DFT results

## monoclinic Ge3 Mo1 Si3 W2 (space group C2)
PET-MAD-S 1.6 (machine-learned potential) results
volume per atom: 14.1 Å^3/atom

## monoclinic Al3 In2 P3 Sb2 (space group Cm)
HSE06 results
remark: doubtful: it includes the strain energy of another functional's geometry
ΔH$_{mix}$ relative to In$_5$P$_3$Sb$_2$ (Cm) and Al$_5$P$_3$Sb$_2$ (Cm): 14.91 meV atom⁻¹

## KRb3Ni2O4 (space group Amm2)
PBE results
crystal density: 3.437 g/cc
average nearest-neighbor distance: 2.166 Å
lattice parameter a: 5.934 Å
cell length b: 5.940 Å
unit cell dimension c: 13.07 Å
average bond length from Rb to its 5 closest atoms: 2.961 Å

## L12 AuCu3 (space group Pm-3m)
PBE results
remark: doubtful: it includes the strain energy of another functional's geometry
formation enthalpy: -0.01 eV/atom
observed: formation enthalpy = -26.8 kJ/mol, or -0.0694 eV/atom (L12)